orthorhombic potassium zinc fluoride (KZn2F5) in Immm; PBEsol+D3 (remark: doubtful: it includes the strain energy of another functional's geometry); enthalpy of formation -2.59 eV atom⁻¹
In5AlP3Sb3 in Amm2; GGA-PBEsol; enthalpy of formation 0.04 eV atom⁻¹
tetragonal Rh-Pd compound Rh5Pd4 in I4/mmm; N12 (remark: doubtful: it includes the strain energy of another functional's geometry); enthalpy of formation 0.10 eV atom⁻¹
NbSi2 in P6/mmm; GGA-PBEsol; enthalpy of formation -0.18 eV atom⁻¹ [experimental value: NbSi2 (P6222): formation enthalpy = -138 kJ/mol (298 K)]
Sn3S5Te in P31m; HSE06+D3(BJ) (remark: doubtful: it includes the strain energy of another functional's geometry); enthalpy of formation -0.49 eV atom⁻¹
orthorhombic ruthenium gallium boride (Ru3Ga2B2) in Cmmm; r²SCAN+SOC; enthalpy of formation -0.24 eV atom⁻¹
tetragonal Co-Ni-Al compound Co2Ni3Al3 in P4/mmm; GGA-PBEsol; enthalpy of formation -0.40 eV atom⁻¹
triclinic Mg2Zn4Se5S in P1; HSE; enthalpy of formation -1.05 eV atom⁻¹